Simulation summary

crystal & case & method & remark & quadrupole coupling C_Q of ⁷¹Ga [MHz] \\
\hline
amorphous Ga-Zn oxide (Ga:Zn = 5:1) & Ga atom (bonded to 4 O; 3.82 Å from the defect) at an O vacancy (charge +2; the missing O was bonded to 2 Ga and 1 Zn; nearest metals Ga at 2.0 Å, Ga at 2.1 Å, Zn at 2.5 Å, Ga at 3.6 Å and Zn at 3.7 Å) & HSE06 on r2SCAN geometries & such values missed their lab check; a learned potential made the glass & -29.7 \\
amorphous oxide of Ga and Zn in the atomic ratio 1:1 & Ga atom (bonded to 4 O; 3.26 Å from the defect) at an O vacancy holding one H (charge -1; as H on metal; the missing O was bonded to 2 Ga and 1 Zn; nearest metals Zn at 1.7 Å, Ga at 1.7 Å, Ga at 2.1 Å, Zn at 3.4 Å and Ga at 3.5 Å) & LAK on r2SCAN geometries & such values missed their lab check; a learned potential made the glass; metals trap two of the electrons & -17.4 \\
amorphous oxide of Ga and Zn in the atomic ratio 2:1 & Ga atom (bonded to 5 O at 1.84 to 2.30 Å), quenched structure 8, no defects & HSE06 on r2SCAN geometries & such values missed their lab check; a learned potential made the glass & -15.2 \\
amorphous oxide of In and Ga in the atomic ratio 1:5 & Ga atom (bonded to 5 O at 1.82 to 2.01 Å), quenched structure 5, no defects & HSE06 on r2SCAN geometries & such values missed their lab check; a learned potential made the glass & 21.2 \\